DFT results

crystal & case & theory & remark & harmonic frequency [cm-1] \\
\hline
bare (10-10) surface of GaN & band of the Ga-Cl stretch of Cl bonded to Ga (one mode per cell) at the reacting site after the step MoO2Cl2 → MoO2Cl* + Cl*, 1.0 nm² supercell & r2SCAN+rVV10 & the product may have lower forms & 401 \\